Calculated properties

monoclinic CdCl₂SSr (P2/m) / TASK / calculated E_gap 3.21 eV
tetragonal Au₄CaIn₂ (I4/mmm), -3% (100) biaxial strain, out-of-plane dimension fixed / r²SCAN / calculated E_gap 0.00 eV
orthorhombic CoMnNi₆ (Pmm2), -0.75% axial strain in the [001] direction / PBEsol / calculated E_gap 0.00 eV
trigonal Pt₂RhRu₅ (P3m1), +1.5% axial strain in the [112̄0] direction / PBEsol / calculated E_gap 0.00 eV
cubic AlF₆K₃, input cell with Fm-3m symmetry / HSE06 / calculated E_gap 8.56 eV
monoclinic BrCsO₃U (P2₁/m), +2% axial strain in the [010] direction / r2SCAN+D4 / calculated E_gap 2.10 eV
rhombohedral In₇Te₁₀ (R32), +1.5% (0001) biaxial strain, out-of-plane dimension fixed / HSE06 / calculated E_gap 1.74 eV
Sn2S2SeTe (P21/m) / optB88-vdW / calculated E_gap 0.00 eV